Computed values

transition-state theory on r2SCAN+rVV10 gives the reaction HfCl4 → HfCl3* + Cl* at a full inhibitor layer of butanethiol (bound by BuSH → C4H9S* + ½ H2; 6.1 per nm²), less one molecule per cell, on clean W(110) surface (1.48 nm² surface unit cell, gas-phase pressure of 10 Pa) (remark: not checked against measurements; from a constrained structure, not a true saddle; the inhibitors move aside, over an unknown barrier; the product can fall back, so it assumes a further step that takes 1 s; the reference layer relaxed to a lower form; the top may be a constrained point on the way into the layer; the top of the way in, as none of the reaction's own was located; with estimated vibrations) a log10(r_net / s⁻¹) per site at 150 °C, competing reactions neglected of -8.4, a log10(r_net / s⁻¹) per site at 250 °C, competing reactions neglected of -6.9 and a log10(r_net / s⁻¹) per site at 350 °C, competing reactions neglected of -6.9.

transition-state theory on optB88-vdW//r2SCAN+rVV10 predicts that tricarbonyl(trimethylenemethane)ruthenium adsorbed on a full inhibitor layer of iodoethane (bound by EtI → C2H5* + I*; 1.7 per nm²) on pristine (100) surface of TiN (1.78 nm² surface unit cell, gas-phase pressure of 10 Pa) (remark: not checked against measurements; its electronic state is in doubt; with estimated vibrations) has a log10 of the equilibrium site occupancy (fraction of sites) by the intact molecule at 250 °C, neglecting reactions of -2.0.

transition-state theory on r2SCAN+rVV10 gives MoO2Cl2 adsorbed on a full inhibitor layer of 1-octanethiol (bound by OctSH → C8H17S* + ½ H2; 5.9 per nm²) on clean Mo(110) surface (A = 1.54 nm² per cell) (remark: not checked against measurements; it binds more strongly between the inhibitors; the adsorbed precursor has a lower state, perhaps behind a barrier; with estimated vibrations) a log10 of the prefactor of molecular desorption in s⁻¹ at 400 °C of 16.4.

transition-state theory on ωB97M-V//r2SCAN+rVV10 predicts that H2 adsorbed on amorphous Al2O3 with 7.2 OH per nm², carrying the product of O-H* + MoCp2H2 → O-MoH2(C5H5)* + CpH (A = 1.11 nm² per cell) (remark: not checked against measurements; one patch of a glass that a learned potential made; the slab has a lower form) has an Ea(molecular desorption, 250 °C) in the Arrhenius rate law of 0.03 eV, a log10 of the rate coefficient for molecular desorption in s⁻¹ at 150 °C of 12.4, a log10 of the rate coefficient for molecular desorption in s⁻¹ at 250 °C of 12.5, a log10 of the rate coefficient for molecular desorption in s⁻¹ at 350 °C of 12.5 and a log10 of the rate coefficient for molecular desorption in s⁻¹ at 450 °C of 12.5.

transition-state theory on rev-vdW-DF2//r2SCAN+rVV10 gives the reaction [C4H9S]* + Ru(acac)3 → acac* + [C4H9S]Ru(acac)2 (Ru(acac)3 = tris(acetylacetonato)ruthenium) at a full inhibitor layer of butanethiol (bound by BuSH → C4H9S* + ½ H2; 5.7 per nm²), less one molecule per cell, on bare Ru(0001) (1.57 nm² cell, gas at 10 Pa) (remark: not checked against measurements; a structure isn't fully relaxed; a surface atom is drawn up, over an unknown barrier; from a constrained structure, not a true saddle; the final products' energy is unknown; with estimated vibrations) a log10(r_net / s⁻¹) per site at 150 °C, competing reactions neglected of -76.8, a log10(r_net / s⁻¹) per site at 250 °C, competing reactions neglected of -63.6 and a log10(r_net / s⁻¹) per site at 350 °C, competing reactions neglected of -54.5.

transition-state theory on HSE06-D3(BJ)//r2SCAN+rVV10 predicts that the reaction Ru(acac)(CO)2* + H2 → RuH(CO)2* + Hacac on amorphous Ta2O5 with 4.7 OH per nm², carrying the product of O-H* + Ru(acac)2(CO)2 → O-Ru(acac)(CO)2* + Hacac (1.27 nm² surface unit cell, gas-phase pressure of 10 Pa) (remark: not checked against measurements; a lower path may exist; one patch of a glass that a learned potential made; the precursor's own reaction is doubtful; the reference surface relaxed to a lower form; the slab has a lower form) has a log10(r_net / s⁻¹) per site at 150 °C, competing reactions neglected of -16.3, a log10(r_net / s⁻¹) per site at 250 °C, competing reactions neglected of -12.5, a log10(r_net / s⁻¹) per site at 350 °C, competing reactions neglected of -10.0 and a log10(r_net / s⁻¹) per site at 450 °C, competing reactions neglected of -8.2.

transition-state theory on optB88-vdW//r2SCAN+rVV10 predicts that the reaction Ir(MeCp)(chd) → Ir(chd)* + MeCp* (Ir(MeCp)(chd) = (1,3-cyclohexadiene)(methylcyclopentadienyl)iridium) at a full inhibitor layer of aniline (bound by aniline → C6H6N* + ½ H2; 5.4 per nm²) on clean Cu(111) surface (1.48 nm² surface unit cell, gas-phase pressure of 10 Pa) (remark: not checked against measurements; a surface atom is drawn up, over an unknown barrier; from a constrained structure, not a true saddle; with estimated vibrations) has a log k (base 10, k in s⁻¹) for the surface reaction from the adsorbed state at 250 °C of -17.4.

transition-state theory on rev-vdW-DF2//r2SCAN+rVV10 predicts that the reaction [C6H5O]* + MoCl5 → Cl* + [C6H5O]MoCl4 at a full inhibitor layer of phenol (bound by phenol + OH* → C6H5O* + H2O; 4.1 per nm²) on amorphous SiO2 with 4.1 OH per nm² (1.45 nm² cell, gas at 10 Pa) (remark: not checked against measurements; one patch of a glass that a learned potential made; the slab has a lower form; with estimated vibrations) has an Arrhenius activation energy for reaction from the adsorbed state (400 °C) of 2.71 eV, a log k (base 10, k in s⁻¹) for the surface reaction from the adsorbed state at 400 °C of -8.1, a log10 of the backward rate constant (s⁻¹) at 400 °C of -0.7 and a log10 γ (γ = reaction probability per collision) at 400 °C of -21.2.

optB88-vdW//r2SCAN+rVV10 predicts that the reaction MoO2Cl2 → MoOCl2* + O* on Si(100)(2×1) saturated with one NH2/H pair per dimer (all NH2 on one side of the row) (A = 1.18 nm² per cell) (remark: not checked against measurements; its electronic state is in doubt) has a reaction energy from the separated reactants to the adsorbed products, with the surface annealed of -2.26 eV.

transition-state theory on HSE06-D3(BJ)//r2SCAN+rVV10 gives the reaction O-H* + Mo(NMe2)4 → O-Mo(NMe2)3* + HNMe2 (Mo(NMe2)4 = tetrakis(dimethylamido)molybdenum) on OH-terminated amorphous HfO2 (6.7 OH nm⁻²) (1.19 nm² surface unit cell, gas-phase pressure of 10 Pa) (remark: not checked against measurements; one patch of a glass that a learned potential made; the path was followed in a higher electronic state) an Arrhenius activation energy of the gaseous product's desorption step, 250 °C of 0.58 eV and a log10 of the rate coefficient for desorption of the gaseous product in s⁻¹ at 250 °C of 12.6.

transition-state theory on rev-vdW-DF2//r2SCAN+rVV10 gives the reaction O-H* + HfCl4 → O-HfCl3* + HCl at a full inhibitor layer of butanethiol (bound by BuSH + OH* → C4H9S* + H2O; 5.8 per nm²), less one molecule per cell, on hydroxylated (0001) surface of hexagonal La2O3 with 10.0 OH groups per nm² (1.20 nm² surface unit cell, gas-phase pressure of 10 Pa) (remark: not checked against measurements; from a constrained structure, not a true saddle; the slab has a lower form; the surface has many forms, and lower ones may exist; the true top may be higher; with estimated vibrations) an Arrhenius activation energy for reaction from the adsorbed state (250 °C) of 0.68 eV, a log k (base 10, k in s⁻¹) for the surface reaction from the adsorbed state at 250 °C of 5.7 and a log10 γ (γ = reaction probability per collision) at 250 °C of -7.2.

optB88-vdW//r2SCAN+rVV10 predicts that the reaction O-H* + Ru(EtCp)2 → O-Ru(EtCp)* + EtCpH (Ru(EtCp)2 = bis(ethylcyclopentadienyl)ruthenium) at a full inhibitor layer of aniline (bound by aniline + OH* → C6H6N* + H2O; 4.3 per nm²) on OH-terminated amorphous InGaZnO4 (6.9 OH nm⁻²) (A = 1.16 nm² per cell) (remark: not checked against measurements; a higher saddle may lie on the way; one patch of a glass that a learned potential made; the slab has a lower form) has an apparent barrier (transition state vs. separated reactants) of 2.81 eV, an activation energy from the adsorbed state of 3.82 eV and a ΔETS, inhibited minus uninhibited surface, each at its best site of 2.49 eV.